formula	symmetry	case	theory	remark	result
CsCl-type AlFe	-	(110) facet, slab thickness = 4.0 Å	DFT (PBE)	-	density of states within about 0.2 eV of the Fermi level 0.882 states/eV per atom; spin polarisation near the Fermi level -49.60 %; largest spin moment on one atom 2.305 μB
orthorhombic TiSi	Cmmm	(100) facet, slab thickness = 9.1 Å	vdW-DF-cx	-	density of states within about 0.2 eV of the Fermi level 0.802 states/eV per atom
tetragonal Zr2CO	P4/mmm	(110) facet, slab thickness = 6.9 Å	r2SCAN meta-GGA	-	density of states within about 0.2 eV of the Fermi level 0.364 states/eV per atom
orthorhombic Ni2PdPt	Pmmm	-	DFT (PBE)	-	density of states within about 0.2 eV of the Fermi level 1.501 states/eV per atom; spin polarisation near the Fermi level -66.40 %; largest spin moment on one atom 0.799 μB
rhombohedral ZrTiNTe2	R3m	-	DFT-LDA	-	density of states within about 0.2 eV of the Fermi level 0.400 states/eV per atom
orthorhombic NiPdCoFe3	Amm2	-	r2SCAN+rVV10	-	density of states within about 0.2 eV of the Fermi level 0.737 states/eV per atom; spin polarisation near the Fermi level -65.86 %; largest spin moment on one atom 2.967 μB
AlSb	-	slab cut parallel to the (100) plane, thickness of about 14 Å, with substitution of the outermost Sb by P	PW91	doubtful	density of states within about 0.2 eV of the Fermi level 0.548 states/eV per atom
YRh2Ge2	I4/mmm	(100) surface, 8.2 Å film	rev-vdW-DF2	-	density of states within about 0.2 eV of the Fermi level 0.560 states/eV per atom